Computed values

GaSn (#44) by SevenNet-l3i5 (machine-learned potential) (remark: doubtful: it relaxed to a cell whose proportions differ from the given one's by over 8%) -> volume 24 Å³/atom
Cr7AgO12 (#204) by PBE+U -> volume 10 Å³/atom
In3GaP4 (P-43m) by rSCAN -> volume 24 Å³/atom
Sn2SSe3, nanosheet by r2SCAN meta-GGA -> electron affinity 5.3 eV